Calculated properties

The etch step (*O)2(*S)SiF + HF(g) → (*O)(*S)SiF2 + *OH (HF breaking the Si-O back bond; S in place of one of the site's O neighbours) on SiO<sub>2</sub>(101) (α-cristobalite) with a surface hydroxyl density of 4.9 nm⁻² in the form of single silanols (1.63 nm² cell) was studied in r2SCAN+rVV10 (remark: this method missed its lab check on barriers), where its intrinsic activation energy (relative to the adsorbed reactant) equals 1.62 eV, its transition-state energy vs. reactants at infinite separation equals 0.89 eV and its E<sub>a</sub>,rev equals 0.86 eV. The reaction H* + H* → H2(g) (recombinative desorption) at facing atoms of two dimer rows (Si-H and Si-H) on H-passivated Si(001)-(2×1) (2.36 nm² cell) was studied in RPBE//r2SCAN+rVV10 (remark: r2SCAN+rVV10 missed its lab check on barriers), where its activation energy E<sub>a</sub> equals 2.43 eV and its ΔE‡_rev (adsorbed products) equals 0.25 eV.